Formula, Symmetry, System, Method, Remark, Result
MgZn5Te6, Pmm2, -, PBEsol, -, min. optical phonon freq. at Γ (imag. as negative) 33.91 cm-1; average electronic part of the relative permittivity 8.394; directionally averaged lattice thermal conductivity κL at 300 K 12.17 W m⁻¹ K⁻¹; Tr(κL)/3 at 300 K with zero isotopic mass variance 12.52 W m⁻¹ K⁻¹; static refractive index n(0) averaged over directions 2.897
Co1 Fe2 Rh6 Zr3, "C2/m, monoclinic", -, PET-OMat-S (machine-learned potential), not the ground state, min. optical phonon freq. at Γ (imag. as negative) 63.91 cm-1
Bi1 Ga2 In2 P3, "R3m, rhombohedral", -, PET-OMAD-S (machine-learned potential), -, min. optical phonon freq. at Γ (imag. as negative) 34.12 cm-1
La1 N1 O1 Sr1, "R3m, rhombohedral", -, PET-OMat-S (machine-learned potential), -, min. optical phonon freq. at Γ (imag. as negative) 81.85 cm-1; directionally averaged lattice thermal conductivity κL at 300 K 4.703 W m⁻¹ K⁻¹; phonon thermal conductivity perpendicular to the c-axis at 300 K 4.998 W m⁻¹ K⁻¹; lattice thermal conductivity in the c direction at 300 K 4.112 W m⁻¹ K⁻¹; Tr(κL)/3 at 300 K with zero isotopic mass variance 4.707 W m⁻¹ K⁻¹
Cd1 Se5 Zn4, "R3m, rhombohedral", ε_biax = -0.75% in the (0001) plane, Stillinger-Weber (force field), -, min. optical phonon freq. at Γ (imag. as negative) 40.15 cm-1
Rb2 S4 Sc1 Y1, "P-3m1, trigonal", -, PET-OMat-S (machine-learned potential), -, min. optical phonon freq. at Γ (imag. as negative) 49.13 cm-1; directionally averaged lattice thermal conductivity κL at 300 K 3.108 W m⁻¹ K⁻¹; phonon thermal conductivity perpendicular to the c-axis at 300 K 3.703 W m⁻¹ K⁻¹; lattice thermal conductivity in the c direction at 300 K 1.918 W m⁻¹ K⁻¹; Tr(κL)/3 at 300 K with zero isotopic mass variance 3.127 W m⁻¹ K⁻¹
K1 Te3 V1, "C2221, orthorhombic", -, HSE06, -, min. optical phonon freq. at Γ (imag. as negative) 15.26 cm-1
Cd1 In2 O6 Zn2, "R3m, rhombohedral", at a pressure of 5 GPa, HSE06, -, min. optical phonon freq. at Γ (imag. as negative) 42.53 cm-1
As4 Au2 Ba3 Zn2, "P-3m1, trigonal", "ε_[1-100] = +1.5%, uniaxial", BEEF-vdW, -, min. optical phonon freq. at Γ (imag. as negative) 32.42 cm-1
Cu1 Hg3, "I4/mmm, tetragonal", -, r²SCAN, -, min. optical phonon freq. at Γ (imag. as negative) -35.86 cm-1
In3 Ti5, "Cmmm, orthorhombic", -, HSE06, -, min. optical phonon freq. at Γ (imag. as negative) 101.0 cm-1
Lu1 Pb1, "Cmcm, orthorhombic", -, HSE06, -, min. optical phonon freq. at Γ (imag. as negative) 28.61 cm-1
Fe1 Ge1 Ru1 Ti1, "F-43m, cubic", "uniaxial ε_[001] = +3%, ε⊥ = 0", HSE06, -, min. optical phonon freq. at Γ (imag. as negative) 208.1 cm-1
BaLaAuTe3, Cmcm, -, MACE-MPA-0 (machine-learned potential), -, min. optical phonon freq. at Γ (imag. as negative) 17.58 cm-1
Ga1 In1 S2, "P21/m, monoclinic", -, r²SCAN, -, min. optical phonon freq. at Γ (imag. as negative) 35.47 cm-1
Al1 Ca1 Ga2 Zn1, "I-4m2, tetragonal", ε_biax = +3% in the (001) plane, HSE06, -, min. optical phonon freq. at Γ (imag. as negative) 75.56 cm-1
Cu1 N2 P1, "I-42d, tetragonal", ε_biax = -1.6% in the (110) plane, r²SCAN, -, min. optical phonon freq. at Γ (imag. as negative) 111.8 cm-1; average electronic part of the relative permittivity 6.052; static refractive index n(0) averaged over directions 2.460
delta-WN, -, ε_biax = +2% in the (10-10) plane, HSE06, -, min. optical phonon freq. at Γ (imag. as negative) 439.9 cm-1
Al1 Cu4 In1 Sc6, "I4/mmm, tetragonal", -, HSE06, -, min. optical phonon freq. at Γ (imag. as negative) 40.49 cm-1
Ge1 Pt1 Si1, "F-43m, cubic", -, HSE06, -, min. optical phonon freq. at Γ (imag. as negative) 63.13 cm-1
S3 Sc2 Y1, "P-3m1, trigonal", -, r²SCAN, -, min. optical phonon freq. at Γ (imag. as negative) 131.5 cm-1
MnP-type IrSi, -, -, r²SCAN, -, min. optical phonon freq. at Γ (imag. as negative) 85.37 cm-1
Cu1 F6 K2 Na1, "Fm-3m, cubic", -, SevenNet-0 (machine-learned potential), -, min. optical phonon freq. at Γ (imag. as negative) -34.42 cm-1
Au1 Br1 O2 Sr2, "R-3m, rhombohedral", -, SevenNet-l3i5 (machine-learned potential), -, min. optical phonon freq. at Γ (imag. as negative) 45.64 cm-1